First-principles data

- Cd3S2Se (space group P63mc), at 2 GPa: DFT-HSE06 threshold energy for strong absorption (10 per micrometer) 3.514 eV, reflectivity R(λ = 589 nm) 19.66 %, refractive index at 589 nm 2.585, 589 nm extinction coefficient 0.135, refractive index at 193 nm 2.439, 193 nm extinction coefficient 1.333
- Mg7CuO8 (space group R-3m), at 15 GPa: DFT-r2SCAN lattice parameter a 2.897 Å, unit-cell parameter c 56.74 Å, volumetric mass density 4.368 g/cm³, average nearest-neighbor distance 2.043 Å, min. O–1NN distance 2.025 Å, longest center-to-vertex distance in the O coordination polyhedron 2.077 Å